## BiPdMg2 in P4/mmm, tetragonal, substitutional Ag impurity at the Mg site (AgMg), 1 in 16
r2SCAN meta-GGA results
lattice constant a: 3.302 Å
lattice constant c: 7.683 Å
mean distance from the doped site to its 5 nearest neighbours: 2.862 Å
change in volume per atom: -0.582 %